Calculated properties

Bi6 Sb2 Se1 Sn1 in C2, monoclinic / r2SCAN+rVV10 / average C_abs/V of a small sphere in water (λ = 400–700 nm) 7.1 μm² per μm³